crystal  space group  system  method  incompressibility [GPa]
tetragonal Ag1 Nb4  I4/m  in the Mo4Ag lattice  SevenNet-l3i5 (machine-learned potential)  210
orthorhombic Cd1 Cs1 K1 Pb1  Ama2  -  DFT-PBEsol  13
KTaF6  P42/mcm  -  PET-MAD-S 1.6 (machine-learned potential)  24
monoclinic Al1 Hf1 N4 Ti2  P2/m  -  PET-OMat-S (machine-learned potential)  250
monoclinic Ca1 Ga1 In1 Mg5  C2/c  in the CaMg5AlGa lattice  DFT-r2SCAN  46
tetragonal Ga1 Mn1 Sc1  P4/nmm  -  SevenNet-l3i5 (machine-learned potential)  87
hexagonal Co2 In1  P63/mmc  -  PET-OMat-S (machine-learned potential)  132
In4Ga2Sb3As3  P-4m2  -  DFT-r2SCAN  52